First-principles data

At the PBEsol ΔSCF on r2SCAN+rVV10 geometries level, an S atom (in F4S; bonded to 4 F) of reacted SF6 (split into F4S (on La) and 2 × F (on La)) on clean (0001) surface of hexagonal La2O3 (θ = 0.83 nm⁻²) (remark: its lab check passed, but had no case like this; other products may be lower; a little less sure, as it converged slowly; functionals disagree widely) shows a S 2p3/2 BE (vs. E_vac of the adsorbate-free surface, one-point calibration to experiment) of 174.16 eV.
At the HSE06 ΔSCF on r2SCAN+rVV10 geometries level, an S atom (in OS; bonded to O, and to 2 O of the surface) of reacted SOCl2 (split into OS (on O and Zr), HCl (with H from the slab, on Zr) and Cl (on Zr)) on hydroxylated monoclinic ZrO2(-111) surface (4.5 bridging OH/nm²) (θ = 0.75 nm⁻²) (remark: its lab check passed, but had no case like this; other products may be lower) shows a S 2p3/2 BE (vs. E_vac of the adsorbate-free surface, one-point calibration to experiment) of 172.48 eV.
According to PBEsol ΔSCF on r2SCAN+rVV10 geometries, an S atom (bonded to 2 C, and to Hf of the surface) of intact adsorbed thiophene on bare monoclinic HfO2(-111) (coverage 0.76 per nm²) (remark: its lab check passed, but had no case like this) has a S 2p3/2 BE (vs. E_vac of the adsorbate-free surface, one-point calibration to experiment) of 169.69 eV.
At the PBEsol ΔSCF on r2SCAN+rVV10 geometries level, an S atom (in SH; bonded to H, and to Ga of the surface) of the adsorbed product of the step H2S → SH* + H* (H2S dissociates at a bond to H) on pristine GaAs(110) (θ = 0.74 nm⁻²) (remark: its lab check passed, but had no case like this; the product may have lower forms) shows a S 2p3/2 BE (vs. E_vac of the adsorbate-free surface, one-point calibration to experiment) of 166.38 eV.
According to HSE06 ΔSCF on r2SCAN+rVV10 geometries, a surface S atom (bonded to H and Zn, and to Zn of the adsorbate; 0.1 Å below the adsorbate-free surface's top heavy atom; one of 2 alike) beside the adsorbed product of the step S-H* + ZnEt2 → S-ZnEt* + C2H6 on zinc-blende ZnS(110), with one H2S for each top Zn, a third of them split into SH and H (coverage 0.82 per nm²) (remark: its lab check passed, but had no case like this; the surface is metastable, as it has a lower form; the product may have lower forms) has a S 2p3/2 BE (vs. E_vac of the adsorbate-free surface, one-point calibration to experiment) of 167.00 eV and a S 2p3/2 CLS relative to the substrate component of 0.64 eV.
At the r2SCAN ΔSCF on r2SCAN+rVV10 geometries level, an S atom (bonded to 2 Si and Ti of the surface) of reacted SOCl2 (split into S (on Si and Ti), O (on Si and Ti) and 2 × Cl (on Ti)) on bare (001) surface of C54-TiSi2 (θ = 0.64 nm⁻²) (remark: its lab check passed, but had no case like this; the thin slab distorts; the surface is metastable, as it has a lower form; other products may be lower) shows a S 2p3/2 core-level binding energy (CLBE, Fermi-level reference, aligned to one measured peak) of 162.15 eV.
At the HSE06 ΔSCF on r2SCAN+rVV10 geometries level, an S atom (in CH3O3S; bonded to 3 O and C) of the adsorbed product of the step OH* + MeSO3H → O3SMe* + H2O on hydroxylated anatase TiO2(001), with 4.7 terminal OH per nm² (coverage 0.78 per nm²) (remark: its lab check passed, but had no case like this; the real surface's full reconstruction is left out; the product may have lower forms) shows a S 2p3/2 BE (vs. E_vac of the adsorbate-free surface, one-point calibration to experiment) of 174.38 eV.
According to r2SCAN ΔSCF on HSE06 geometries, an added S atom (bonded to 3 O at 1.48 to 1.54 Å and 1 In at 2.57 Å; 0.9 Å into the amorphous InGaZnO4 from the interface) at an O vacancy with added S (charge +6; 0.9 Å into the amorphous InGaZnO4 from the interface) in a stack of amorphous Al2O3/amorphous InGaZnO4 heterostructure (remark: atoms' shifts narrowly missed their lab check; one small model of the interface; includes a wider rearrangement of the stack; an unsure alignment; atoms move off their sites) has a S 2p3/2 core-level binding energy referenced to the a-InGaZnO4 VBM (calibrated against one experimental line) of 167.64 eV.